DFT results

crystal & symmetry & system & functional & result \\
\hline
half-Heusler ZrRuSb & - & - & DFT-r2SCAN & shear modulus G 50 GPa; Young's modulus (Y) 135 GPa \\
ErPaO$_{4}$ & P4/mmm, No. 123 & - & DFT-r2SCAN & ΔE$_{f}$ -4.05 eV per atom \\
Ca2Cu3Ge5 & Ibam & (101) surface & DFT-r2SCAN & surface energy σ 0.74 J m⁻² \\
ZnZr6N3 & P21/m & neutral N vacancy & DFT-r2SCAN & net magnetic moment of the vacancy supercell relative to the pristine supercell 0.00 Bohr magnetons \\